First-principles data

optB88-vdW//rev-vdW-DF2 gives the reaction CH3CH* + O* → CH2CH* + OH* on Ru(0001) (remark: not checked against measurements) a surface reaction energy ΔE, each adsorbate in its own cell of 0.46 eV. rev-vdW-DF2 predicts that the reaction MoHCp(CO)3* → MoH(CO)3* + (Cp)* on Mo(110) (remark: this method puts whole depositions too far uphill) has a surface reaction energy ΔE, each adsorbate in its own cell of -0.20 eV. rev-vdW-DF2//r²SCAN+rVV10 gives the reaction O-H* + MoCl5 → O-MoCl4* + HCl at a full inhibitor layer of methanesulfonic acid (bound by MeSO3H + OH* → CH3SO3* + H2O; 3.4 per nm²) on amorphous SiO2 with 4.1 OH/nm² (surface cell area 1.45 nm²) (remark: not checked against measurements; one patch of a glass that a learned potential made; the slab has a lower form) an E(adsorbed products) − E(separated reactants) of 1.78 eV and a net reaction energy with reactants and products at infinite separation of 1.30 eV.